First-principles data

| formula | space group | case | theory | remark | result |
|---|---|---|---|---|---|
| (1 0 0) Pd8AuSn2 surface | C2/m | 13.3 Å thick layer | r²SCAN | - | WF 4.6 eV |
| Ba4O3 | R-3m | Sr at the Ba position (3-fold site), 1 out of 16 | HSE06 | - | DOS near E_F (about ±0.4 eV) 0.321 states/eV per atom |
| MnAgIn2Te4 | I-42m | Fe at the Mn position, 1 out of 4 | PET-OMat-S (machine-learned potential) | - | substitutional energy 0.5 eV |
| Hg2Zn4STe5 | Cm | neutral Hg-on-Zn antisite (site 4 of 4), pure-element reservoirs, 36-atom supercell | PBEsol | - | formation enthalpy 0.7 eV |
| LaCu7O12 | Im-3 | neutral La-on-Cu antisite (6-fold site), pure-element reservoirs, 40-atom supercell | PBEsol | - | formation enthalpy -4.3 eV |
| Pb2SnS2Se | P-3m1 | Sb at the Se position, 1 out of 4 | r²SCAN | doubtful | substitutional energy 1.9 eV |
| CaZr2TeO8 | Cmmm | - | MACE-MPA-0 (machine-learned potential) | - | compression modulus 154 GPa |
| Ga5N2P2Sb | Cm | neutral Ga-site vacancy (site 3 of 5), calculated in a cell of 30 atoms | rVV10 | - | DOS near E_F (about ±0.4 eV) 0.194 states/eV per atom |
| KRhSe2 | P-3m1 | - | PBEsol | - | reciprocal of the direction-averaged inverse hole effective mass 1.290 m_0; G_VRH 30.92 GPa; Young's modulus (Voigt–Reuss–Hill average) 78.89 GPa; single-crystal elastic constant C11 114.9 GPa; single-crystal elastic constant C12 42.83 GPa |
| Y2Ir4CuP3 | P-4m2 | S at the P position (4-fold site), 1 out of 12 | PBEsol | doubtful: the average over energy may be far from the value at the Fermi level itself, and can even change the other way | DOS near E_F (about ±0.4 eV) 0.384 states/eV per atom |
| La3ZnN | R-3c | O substituting for N, 1 in 6 | r²SCAN | - | substitutional energy -2.9 eV |
| Ti4CoIr3 | Cmmm | - | PBEsol | - | V/N 14 A^3/atom |